Calculated properties

* greenockite (cadmium sulfide): HSE06 with spin-orbit coupling where it matters, at 300 K electron density-of-states effective mass (HSE06) 0.18 m_e